Calculated properties

Calculations on BaGaAlO₄ (C2, monoclinic) with r2SCAN meta-GGA yield a phonon free energy at 50 K of 69 meV/atom, a phonon free energy at 100 K of 66 meV/atom, a phonon free energy at 200 K of 54 meV/atom, a phonon free energy at 298 K of 35 meV/atom, a phonon free energy at 600 K of -60 meV/atom and a phonon free energy at 1000 K of -240 meV/atom.

Calculations on Nb₂FeNiSn₂ (I-42d, tetragonal) with r2SCAN meta-GGA (remark: signs depend on the cell's orientation) yield an ionic contribution to the clamped EO tensor element r63 of 1.32 pm/V and an ionic contribution to the clamped EO tensor element r41 of 0.89 pm/V.